Simulation summary

With scalar-relativistic MP2, we obtain for the magnesium–ruthenium neutral-atom pair in isolation (lowest electronic state found, head-on collision, by centre-of-mass energy) (remark: not checked against measurements) a distance of closest approach (at 3 eV) of 1.734 Å, a distance of closest approach (at 10 eV) of 1.498 Å, a distance of closest approach (at 30 eV) of 1.245 Å, a distance of closest approach (at 100 eV) of 0.978 Å, a distance of closest approach (at 300 eV) of 0.731 Å and a distance of closest approach (at 3000 eV) of 0.3347 Å.
With LAK on r²SCAN geometries, we obtain for an O atom (bonded to 2 In and 3 Zn; to 1 In and 3 Zn without the defect; 3.14 Å from the defect) at interstitial H (charge -1; as H on metal; nearest metals Zn at 1.6 Å, Ga at 2.0 Å, Zn at 3.0 Å, Zn at 3.1 Å and In at 3.2 Å) in low-density a-InGaZnO4 (ρ = 5.53 g/cm³) (remark: such values missed their lab check; a learned potential made the glass; usually not the lowest form at this charge) a quadrupole coupling C_Q of ¹⁷O of 3.32 MHz.
With r²SCAN+rVV10, we obtain for Si3H8 adsorbed on α-cristobalite SiO2(101) with 4.9 × 10¹⁴ single silanols per cm² (coverage 0.61 per nm², intact) a vacuum level shift on adsorption of 0.02 eV.
Calculations on As on Si's site next to interstitial C in diamond cubic Si in Fd-3m (in its lowest form at each charge) with r2SCAN yield a lowest principal value of the elastic dipole (positive if it expands the crystal) (charge -1, Fermi level at the valence band top) of -5.5 eV, a middle principal value of the elastic dipole (positive if it expands the crystal) (charge -1, Fermi level at the valence band top) of 1.7 eV and a highest principal value of the elastic dipole (positive if it expands the crystal) (charge -1, Fermi level at the valence band top) of 16.1 eV.